Simulation summary

monoclinic Hf0.5Zr0.5O2, space group P21/c, doped with manganese (6.25% of cation sites) and containing 3.12% compensating oxygen vacancies, stress-free, one quasi-random Hf15Zr15Mn2O62 cell by DFT-LDA (remark: not checked against measurements) → mean electronic dielectric constant 5.18